First-principles data

elementary step CH<sub>2</sub>C(CH<sub>2</sub>)CH<sub>2</sub>O* → TMM* + O* on Ru(0001) (TMM = trimethylenemethane), tmm: trimethylenemethane by r2SCAN+rVV10//rev-vdW-DF2 (remark: not checked against measurements) → reaction energy for separately adsorbed reactants and products -1.27 eV
ring opening of adsorbed cyclo[CCHCHCHCH] to CHCHCHCHC* on Mo(321) by RPBE//rev-vdW-DF2 (remark: not checked against measurements) → reaction energy for separately adsorbed reactants and products 0.07 eV